Simulation summary

Within PBEsol, the (110) facet of CaGaInLa (F-43m) (film thickness 10.7 Å) is found to have a specific surface energy of 0.8 J m⁻².
Within r2SCAN, the (100) facet of O2Sr (Cmcm) (film thickness 5.2 Å) is found to have a specific surface energy of 0.4 J m⁻².
The (010) surface of Mo2Si3Ge (Amm2) (9.1 Å film) was studied in MACE-MPA-0 (machine-learned potential), where its specific surface energy equals 1.8 J m⁻².
The (100) facet of CoMgZn12 (C2/m) (film thickness 10.4 Å) was studied in HSE06 (remark: doubtful: it includes the strain energy of another functional's geometry), where its specific surface energy equals 1.1 J m⁻².
The (11-20) facet of C2ScSe2Y3 (P3m1) (film thickness 3.7 Å) was studied in PET-MAD-S 1.6 (machine-learned potential), where its specific surface energy equals 1.0 J m⁻².
The (11-20) facet of N2SeTh2 (P-3m1) (film thickness 8.0 Å) was studied in r2SCAN, where its specific surface energy equals 1.2 J m⁻².
The (10-10) facet of CaPd2Sn (P63/mmc) (film thickness 7.9 Å) was studied in HSE06 (remark: doubtful: it includes the strain energy of another functional's geometry), where its specific surface energy equals 1.1 J m⁻².
Within r²SCAN+rVV10, the (100) surface of YZnNiGe2 (I-4m2) (4.0 Å film) is found to have a specific surface energy of 1.5 J m⁻².
Within PET-MAD-S 1.6 (machine-learned potential), the (100) facet of AsCsF4 (C2) (film thickness 7.6 Å) is found to have a specific surface energy of 0.1 J m⁻².
Within PET-OMAD-S (machine-learned potential), the (110) facet of ordered MgIn0.75Ga0.25 (P4/mmm) (film thickness 11.3 Å) is found to have a specific surface energy of 0.6 J m⁻².
Within r2SCAN, the (001) facet of Ge2NbSc2Ta (P-4m2) (film thickness 7.4 Å) is found to have a specific surface energy of 1.1 J m⁻².
The (001) surface of Zr5Se4 (I4/m) (3.6 Å film) was studied in HSE06 (remark: doubtful: it includes the strain energy of another functional's geometry), where its specific surface energy equals 1.2 J m⁻².
The (001) facet of β-OsP4 (film thickness 18.7 Å) was studied in SCAN (remark: doubtful: it includes the strain energy of another functional's geometry), where its specific surface energy equals 1.8 J m⁻².
The (010) facet of AlAu4Pd (Amm2) (film thickness 6.0 Å) was studied in PBEsol, where its specific surface energy equals 1.4 J m⁻².
Within LDA, the (110) surface of CaSc4Pd5 (P4/mmm) (9.4 Å film) (remark: doubtful: it includes the strain energy of another functional's geometry) is found to have a specific surface energy of 1.4 J m⁻².
The (010) facet of Ag2GaInSr (Imm2) (film thickness 4.5 Å) was studied in rMS-RPBEl (remark: doubtful: it includes the strain energy of another functional's geometry), where its specific surface energy equals 0.7 J m⁻².